Compound & Space group & Case & Functional & Remark & Result \\
\hline
TiBiSe2 & P-6m2 & (11-20) surface, 7.0 Å film & DFT-PBEsol & - & workfunction 4.25 eV \\
Bi$_{2}$CdK$_{4}$ & R$\bar{3}$m, No. 166 & - & r2SCAN+SOC & doubtful: it includes the strain energy of another functional's geometry & heat of formation -0.48 eV/atom \\
β-diplatinum silicide & - & Ge$_{\mathrm{Si}}$ (site 1 of 2), 5.56% Ge substitution & DFT-PBEsol & - & lattice parameter along the a axis 6.510 Å; lattice parameter c 3.537 Å; mean distance between the dopant and its 9 nearest neighbours 2.558 Å; relative change in mean atomic volume 0.406 % \\
Ge4Si5C3 & P3m1 & Bi substituting for Ge (site 1 of 4), 1 in 12 & OFR2 & - & average DOS within approximately ±0.4 eV of the Fermi level 0.120 states/eV per atom \\
Sn$_{2}$AgAu & P2$_{1}$/m, No. 11 & (001) face, 21.1 Å thin film & vdW-DF3-opt2 & - & theoretical band-gap energy 0.00 eV \\
Cu3Au-type InPt$_{3}$ & - & Ag$_{\mathrm{Pt}}$, 1 out of 24 & DFT-r2SCAN & - & substitution energy E$_{sub}$ 0.40 eV \\
ordered NiSe$_{0.5}$S$_{1.5}$ & P$\bar{3}$m1, No. 164 & nanosheet, 1 monolayer & rVV10 & - & ionization potential 5.65 eV \\
ordered Mg$_{0.5}$Hg$_{0.5}$Te & P3m1, No. 156 & (11$\bar{2}$0) face, 4.6 Å thin film & SCAN & - & conduction band minimum below the vacuum level 3.42 eV \\
BiSnCoLa$_{4}$ & P2$_{1}$/m, No. 11 & neutral V$_{\mathrm{La}}$ (next to 2 Bi, 1 Co, 4 La and 3 Sn), 28-atom host supercell, chemical potentials taken from the elemental phases & DFT-r2SCAN & - & defect formation enthalpy ΔH$_{f}$ 3.22 eV \\
KGeO$_{6}$I & P312, No. 149 & (11$\bar{2}$0) face, 5.0 Å thin film & r2SCAN+rVV10 & - & ionization potential 6.20 eV \\
Ni$_{5}$Pt$_{2}$Co$_{2}$ & C2/m, No. 12 & - & EAM (force field) & - & lowest zone-center optical phonon frequency (negative if imaginary) 96.82 cm-1 \\
β-AuTi$_{3}$ & - & - & r2SCAN+SOC & - & average DOS within approximately ±0.4 eV of the Fermi level 0.987 states/eV per atom \\
AuPdV$_{2}$S$_{4}$ & P$\bar{3}$m1, No. 164 & Mn$_{\mathrm{V}}$, 1 out of 8 & DFT-PBEsol & - & substitution energy E$_{sub}$ 1.31 eV \\
PdBa$_{4}$SeI$_{2}$ & P2/m, No. 10 & neutral Pd$_{\mathrm{i}}$, periodic cell with 32 atoms & r2SCAN+SOC & - & average DOS within approximately ±0.4 eV of the Fermi level 0.598 states/eV per atom \\
Fe2AgAl3 & P4/mmm & (110) surface, 8.1 Å film & DFT-HSE06 & doubtful & spin polarization ratio near the Fermi energy 6.26 % \\
PdRhLaSi$_{2}$ & I$\bar{4}$m2, No. 119 & (100) face, 8.3 Å thin film & DFT-r2SCAN & - & mean distance to the closest neighbouring atom 2.501 Å; film thickness measured between the outermost atomic centers 6.611 Å; minimum interatomic distance 2.337 Å \\